First-principles data

BaSr2HfTi2O9 (P-3m1) / DFT (PBE) (remark: doubtful: the cell and its end members may not have kept one structure) / energy of mixing from Ba3HfTi2O9 and Sr3HfTi2O9 in the P-3m1 structure 3.849 meV/atom